Computed values

## pristine W(110), tetraisopropoxohafnium adsorbed on a full inhibitor layer of aniline (bound by aniline → C6H6N* + ½ H2; 2.7 per nm²), 1.48 nm² cell
transition-state theory on r²SCAN+rVV10 results
remark: not checked against measurements; with estimated vibrations
Arrhenius activation energy of molecular desorption at 250 °C: 1.26 eV
base-10 logarithm of the Arrhenius A factor for non-dissociative desorption in s⁻¹ at 250 °C: 19.9
log10 of the rate constant for non-dissociative desorption in s⁻¹ at 150 °C: 4.8
log10 of the rate constant for non-dissociative desorption in s⁻¹ at 250 °C: 7.7
log10 of the rate constant for non-dissociative desorption in s⁻¹ at 350 °C: 9.6

## pristine Ru(0001), H2O adsorbed on a full inhibitor layer of trimethylamine (bound by NMe3 → C3H8N* + ½ H2; 3.2 per nm²), 1.57 nm² cell
transition-state theory on rev-vdW-DF2//r²SCAN+rVV10 results
remark: r2SCAN+rVV10 missed its lab check on layers' densities and losses; includes a rearrangement of the surface
Arrhenius activation energy of molecular desorption at 250 °C: 0.40 eV
log10 of the rate constant for non-dissociative desorption in s⁻¹ at 150 °C: 10.0
log10 of the rate constant for non-dissociative desorption in s⁻¹ at 250 °C: 11.0
log10 of the rate constant for non-dissociative desorption in s⁻¹ at 350 °C: 11.6
log10 of the rate constant for non-dissociative desorption in s⁻¹ at 450 °C: 12.0

## pristine (100) surface of TiN, diethylzinc adsorbed on a full inhibitor layer of aniline (bound by aniline → C6H6N* + ½ H2; 4.5 per nm²), less one molecule per cell,, 1.78 nm² cell
transition-state theory on r²SCAN+rVV10 results
remark: not checked against measurements; its electronic state is in doubt; with estimated vibrations
Arrhenius activation energy of molecular desorption at 250 °C: 0.90 eV
base-10 logarithm of the Arrhenius A factor for non-dissociative desorption in s⁻¹ at 250 °C: 17.0
log10 of the rate constant for non-dissociative desorption in s⁻¹ at 150 °C: 6.2
log10 of the rate constant for non-dissociative desorption in s⁻¹ at 250 °C: 8.3
log10 of the rate constant for non-dissociative desorption in s⁻¹ at 350 °C: 9.7

## pristine Co(0001), H2O adsorbed on a full inhibitor layer of acetic acid (bound by AcOH → C2H3O2* + ½ H2; 6.8 per nm²), 1.47 nm² cell
transition-state theory on optB88-vdW//r²SCAN+rVV10 results
remark: r2SCAN+rVV10 missed its lab check on layers' densities and losses
Arrhenius activation energy of molecular desorption at 250 °C: 0.48 eV
log10 of the rate constant for non-dissociative desorption in s⁻¹ at 150 °C: 10.7
log10 of the rate constant for non-dissociative desorption in s⁻¹ at 250 °C: 11.8
log10 of the rate constant for non-dissociative desorption in s⁻¹ at 350 °C: 12.6
log10 of the rate constant for non-dissociative desorption in s⁻¹ at 450 °C: 13.1

## amorphous HfO2 with 6.7 OH per nm², tris(cyclopentadienyl)lanthanum adsorbed on a full inhibitor layer of butanethiol (bound by BuSH + OH* → C4H9S* + H2O; 3.3 per nm²), less one molecule per cell,, 1.19 nm² cell
transition-state theory on HSE06-D3(BJ)//r²SCAN+rVV10 results
remark: not checked against measurements; one patch of a glass that a learned potential made; with estimated vibrations
Arrhenius activation energy of molecular desorption at 250 °C: 1.55 eV
log10 of the rate constant for non-dissociative desorption in s⁻¹ at 150 °C: 0.7
log10 of the rate constant for non-dissociative desorption in s⁻¹ at 250 °C: 4.3
log10 of the rate constant for non-dissociative desorption in s⁻¹ at 350 °C: 6.7

## pristine Cu(111), H2O adsorbed on a full inhibitor layer of isopropanol (bound by iPrOH → C3H7O* + ½ H2; 3.4 per nm²), 1.48 nm² cell
transition-state theory on r²SCAN+rVV10 results
remark: this method missed its lab check on layers' densities and losses
Arrhenius activation energy of molecular desorption at 250 °C: 0.30 eV
base-10 logarithm of the Arrhenius A factor for non-dissociative desorption in s⁻¹ at 250 °C: 14.1
log10 of the rate constant for non-dissociative desorption in s⁻¹ at 150 °C: 10.5
log10 of the rate constant for non-dissociative desorption in s⁻¹ at 250 °C: 11.2
log10 of the rate constant for non-dissociative desorption in s⁻¹ at 350 °C: 11.6
log10 of the rate constant for non-dissociative desorption in s⁻¹ at 450 °C: 11.9

## Si(100)-(2×1) with one Si–NH2 and one Si–H per dimer and all Si–NH2 sites along the same edge of the row, bis(ethylcyclopentadienyl)ruthenium adsorbed on a full inhibitor layer of butanethiol (bound by BuSH + NH2* → C4H9S* + NH3; 3.4 per nm²), less one molecule per cell,, 1.18 nm² cell
transition-state theory on HSE06-D3(BJ)//r²SCAN+rVV10 results
remark: not checked against measurements; crowded by its periodic images; with estimated vibrations
Arrhenius activation energy of molecular desorption at 250 °C: 1.06 eV
log10 of the rate constant for non-dissociative desorption in s⁻¹ at 150 °C: 5.6
log10 of the rate constant for non-dissociative desorption in s⁻¹ at 250 °C: 8.1
log10 of the rate constant for non-dissociative desorption in s⁻¹ at 350 °C: 9.7

## amorphous SiO2 film surface with an areal OH density of 4.1/nm², tris(cyclopentadienyl)lanthanum adsorbed on a full inhibitor layer of (dimethylamino)trimethylsilane (bound by SiMe3(NMe2) + H* → SiC3H9* + C2H7N; 2.8 per nm²), 1.45 nm² cell
transition-state theory on HSE06-D3(BJ)//r²SCAN+rVV10 results
remark: not checked against measurements; one patch of a glass that a learned potential made; the slab has a lower form; with estimated vibrations
Arrhenius activation energy of molecular desorption at 250 °C: 0.83 eV
log10 of the rate constant for non-dissociative desorption in s⁻¹ at 150 °C: 7.7
log10 of the rate constant for non-dissociative desorption in s⁻¹ at 250 °C: 9.6
log10 of the rate constant for non-dissociative desorption in s⁻¹ at 350 °C: 10.8

## θ-TaN(0001), with a full layer of NH in the places of the next N, bis(ethylcyclopentadienyl)ruthenium adsorbed, 0.89 nm² cell
transition-state theory on r²SCAN+rVV10 results
remark: not checked against measurements; a structure isn't fully relaxed; crowded by its periodic images
Arrhenius activation energy of molecular desorption at 250 °C: 0.95 eV
base-10 logarithm of the Arrhenius A factor for non-dissociative desorption in s⁻¹ at 250 °C: 17.6
log10 of the rate constant for non-dissociative desorption in s⁻¹ at 150 °C: 6.2
log10 of the rate constant for non-dissociative desorption in s⁻¹ at 250 °C: 8.4
log10 of the rate constant for non-dissociative desorption in s⁻¹ at 350 °C: 9.9
log10 of the rate constant for non-dissociative desorption in s⁻¹ at 450 °C: 10.9

## non-crystalline Al2O3 with an areal fluorine density of 7.2 atoms nm⁻², HfCl4 adsorbed on a full inhibitor layer of aniline (bound by aniline → aniline*; 0.9 per nm²), 1.11 nm² cell
transition-state theory on HSE06-D3(BJ)//r²SCAN+rVV10 results
remark: not checked against measurements; one patch of a glass that a learned potential made; the slab has a lower form; with estimated vibrations
Arrhenius activation energy of molecular desorption at 250 °C: 1.41 eV
log10 of the rate constant for non-dissociative desorption in s⁻¹ at 150 °C: 1.4
log10 of the rate constant for non-dissociative desorption in s⁻¹ at 250 °C: 4.6
log10 of the rate constant for non-dissociative desorption in s⁻¹ at 350 °C: 6.7

## w-CoO(0001) with a bridging OH density of 5.7 × 10¹⁴ cm⁻² (Co native oxide model), ethanol adsorbed, 1.40 nm² cell
transition-state theory on r²SCAN+rVV10 results
remark: not checked against measurements; includes a rearrangement of the surface
Arrhenius activation energy of molecular desorption at 250 °C: 1.09 eV
base-10 logarithm of the Arrhenius A factor for non-dissociative desorption in s⁻¹ at 250 °C: 16.7
log10 of the rate constant for non-dissociative desorption in s⁻¹ at 150 °C: 3.6
log10 of the rate constant for non-dissociative desorption in s⁻¹ at 250 °C: 6.1
log10 of the rate constant for non-dissociative desorption in s⁻¹ at 350 °C: 7.8
log10 of the rate constant for non-dissociative desorption in s⁻¹ at 450 °C: 9.0

## amorphous MoO3 with 4.1 OH per nm² (a model of molybdenum's native oxide), bis(ethylcyclopentadienyl)ruthenium adsorbed on a full inhibitor layer of butanethiol (bound by BuSH + OH* → C4H9S* + H2O; 4.1 per nm²), less one molecule per cell,, 1.46 nm² cell
transition-state theory on r²SCAN+rVV10 results
remark: not checked against measurements; one patch of a glass that a learned potential made; with estimated vibrations
Arrhenius activation energy of molecular desorption at 250 °C: 0.88 eV
base-10 logarithm of the Arrhenius A factor for non-dissociative desorption in s⁻¹ at 250 °C: 18.2
log10 of the rate constant for non-dissociative desorption in s⁻¹ at 150 °C: 7.7
log10 of the rate constant for non-dissociative desorption in s⁻¹ at 250 °C: 9.8
log10 of the rate constant for non-dissociative desorption in s⁻¹ at 350 °C: 11.1

## (110)-oriented Mo with a (2×1) superstructure of O in threefold hollows (one O per two surface Mo atoms), bis(ethylcyclopentadienyl)ruthenium adsorbed on a full inhibitor layer of butanethiol (bound by BuSH → C4H9S* + ½ H2; 5.0 per nm²), 1.82 nm² cell
transition-state theory on optB88-vdW//r²SCAN+rVV10 results
remark: not checked against measurements; with estimated vibrations
Arrhenius activation energy of molecular desorption at 250 °C: 0.92 eV
log10 of the rate constant for non-dissociative desorption in s⁻¹ at 150 °C: 7.3
log10 of the rate constant for non-dissociative desorption in s⁻¹ at 250 °C: 9.4
log10 of the rate constant for non-dissociative desorption in s⁻¹ at 350 °C: 10.8

## hexagonal-phase La2O3(0001) hydroxylated to 10.0 OH groups/nm², bis(ethylcyclopentadienyl)ruthenium adsorbed on a full inhibitor layer of aniline (bound by aniline + OH* → C6H6N* + H2O; 3.3 per nm²), less one molecule per cell,, 1.20 nm² cell
transition-state theory on rev-vdW-DF2//r²SCAN+rVV10 results
remark: not checked against measurements; the slab has a lower form; the surface has many forms, and lower ones may exist; with estimated vibrations
Arrhenius activation energy of molecular desorption at 250 °C: 0.68 eV
log10 of the rate constant for non-dissociative desorption in s⁻¹ at 150 °C: 10.1
log10 of the rate constant for non-dissociative desorption in s⁻¹ at 250 °C: 11.7
log10 of the rate constant for non-dissociative desorption in s⁻¹ at 350 °C: 12.7

## a-Si3N4 surface at coverages of 4.3 nm⁻² for F and 4.3 nm⁻² for NH, bis(ethylbenzene)molybdenum adsorbed, 1.16 nm² cell
transition-state theory on r²SCAN+rVV10 results
remark: not checked against measurements; a structure isn't fully relaxed; crowded by its periodic images; one patch of a glass that a learned potential made; the slab has a lower form
Arrhenius activation energy of molecular desorption at 250 °C: 0.83 eV
base-10 logarithm of the Arrhenius A factor for non-dissociative desorption in s⁻¹ at 250 °C: 17.9
log10 of the rate constant for non-dissociative desorption in s⁻¹ at 150 °C: 8.0
log10 of the rate constant for non-dissociative desorption in s⁻¹ at 250 °C: 9.9
log10 of the rate constant for non-dissociative desorption in s⁻¹ at 350 °C: 11.2
log10 of the rate constant for non-dissociative desorption in s⁻¹ at 450 °C: 12.1